We ran HSE06 on an InAlPAs(100) slab [Pmm2, orthorhombic] (10.2 Å film) and found that its calculated smallest direct gap is 1.969 eV. When Sn₂PtS₆ [C2/m, monoclinic] is calculated with r2SCAN+D3(BJ)+SOC, the calculated smallest direct gap is 1.774 eV. When a half-Heusler ScNiSb(110) slab (10.7 Å film) is calculated with HSE06, the calculated smallest direct gap is 0.441 eV. When the (010) face of magnesium ditelluride (MgTe₂) [Pnnm, orthorhombic] (10.6 Å film) is calculated with PBEsol, the calculated smallest direct gap is 0.630 eV.